Crystal  Space group  System  Method  Remark  Result
YPd₅Ga  P4/mmm  gallium-site aluminum, 1 of 4 replaced  r²SCAN+SOC  -  D(E) averaged from about 0.4 eV below to about 0.4 eV above EF 0.357 states/eV per atom
La₅ZrZn₆Sn₆  P31m  close dopant pair  DFT-HSE06  -  D(E) averaged from about 0.4 eV below to about 0.4 eV above EF 0.289 states/eV per atom
NbMoSi2C4  P3m1  Sb substituting for Si (site 1 of 2), 1 in 8  DFT-HSE06  doubtful: the cell isn't fully relaxed  D(E) averaged from about 0.4 eV below to about 0.4 eV above EF 0.347 states/eV per atom
Co₁₁Pd₃  P3m1  cobalt-site zinc (site 9 of 11), 9.09% Zn doping  TM  -  D(E) averaged from about 0.4 eV below to about 0.4 eV above EF 0.823 states/eV per atom; spin polarization P close to the Fermi level -57.68 %; net spin magnetisation per cell 17.74 μB; largest local magnetic moment (spin contribution) 1.814 μB
BaInGa2Ge  C2  -  DFT-HSE06  -  D(E) averaged from about 0.4 eV below to about 0.4 eV above EF 0.280 states/eV per atom
TaSiC₂  R3m  neutral carbon vacancy (site 6 of 8), calculated in a cell of 48 atoms  DFT-r2SCAN  -  D(E) averaged from about 0.4 eV below to about 0.4 eV above EF 0.255 states/eV per atom
hexagonal TaB₂  -  tantalum-site vanadium, 1 of 8 replaced  DFT (LDA)  -  D(E) averaged from about 0.4 eV below to about 0.4 eV above EF 0.327 states/eV per atom
Mo₂Si₃C₅  Cm  neutral molybdenum vacancy, calculated in a cell of 30 atoms  r²SCAN+SOC  doubtful: the average over energy may be far from the value at the Fermi level itself, and can even change the other way  D(E) averaged from about 0.4 eV below to about 0.4 eV above EF 0.367 states/eV per atom
La2RuCo3  P63/mmc  -  DFT-HSE06  -  D(E) averaged from about 0.4 eV below to about 0.4 eV above EF 0.575 states/eV per atom
CaPdSn  P31m  Cu substituting for Pd (next to 6 Ca and 3 Sn), 1 in 9  DFT-HSE06  -  D(E) averaged from about 0.4 eV below to about 0.4 eV above EF 0.390 states/eV per atom
IrAl₃  P6₃/mmc  aluminum-site gallium (11-fold site), 1.85% Ga doping  DFT-HSE06  -  D(E) averaged from about 0.4 eV below to about 0.4 eV above EF 0.172 states/eV per atom
Pd₅AuIn₂  I4/mmm  neutral palladium vacancy (next to 4 In and 8 Pd), calculated in a cell of 32 atoms  DFT-r2SCAN  doubtful  D(E) averaged from about 0.4 eV below to about 0.4 eV above EF 0.420 states/eV per atom